{"formula": "palladium monosilicide (PdSi)", "sg": "Pnma, orthorhombic", "case": "Si excess of 0.2 at.%", "xc": "PBEsol + dilute-defect thermodynamics", "remark": "the same calculation in r2SCAN missed its lab check on diffusion in compounds; a lower path may exist", "effective diffusion activation energy along [100] at 300 °C, Pd vacancy mechanism, sum of formation and migration energies [eV]": 2.50, "effective activation energy for diffusion along a via the Pd antisite-vacancy pair at 300 °C (formation + migration) [eV]": 6.46, "effective activation energy for diffusion along a via the Si antisite-vacancy pair at 300 °C (formation + migration) [eV]": 2.18, "Q_eff for a-axis diffusion via divacancies at 300 °C, E_f + Em [eV]": 2.62, "total effective diffusion barrier (formation + migration) for Si_i along [100] at 300 °C [eV]": 2.86}
{"formula": "palladium silicide (Pd2Si)", "sg": "P-62m, hexagonal", "case": "Si excess of 0.2 at.%", "xc": "RPBE + dilute-defect thermodynamics", "remark": "the same calculation in r2SCAN missed its lab check on diffusion in compounds; the crystal distorts easily, so it may depend on the cell", "effective activation energy for Pd-vacancy-mediated diffusion in the basal plane at 300 °C (formation + migration) [eV]": 1.40, "effective activation energy for Pd interstitial-mediated diffusion in the basal plane at 300 °C (formation + migration) [eV]": 1.09}